* Zr₇TaAu₂C₄As₂ (Cm), distant pair: OFR2 DOS within ~0.4 eV of EF 0.527 states/eV per atom
* VRuFePt (Pmmm), neutral vanadium-on-Fe antisite, 32-atom supercell: PBEsol (remark: doubtful) DOS within ~0.4 eV of EF 0.888 states/eV per atom, spin polarisation in the vicinity of the Fermi level -15.98 %, net magnetic moment of the simulation cell (spin only) 8.771 μB, largest atomic spin magnetic moment 1.915 μB